DFT results

rev-vdW-DF2 run on the reaction CH3C(CH)NC(CH3)(O)NC(CH2)CH2* → CH3C(CH)NC(CH3)O* + CH2C(CH2)N* on Cu(111) finished: carbon-nitrogen distance in the activated complex (bond being broken) = 1.90 Å, absolute value of the transition-state imaginary frequency, frozen slab = 357 cm^-1, net Bader charge of the adsorbate at the transition state = -1.69 e, ΔE_ZPE‡ for the forward reaction = -0.04 eV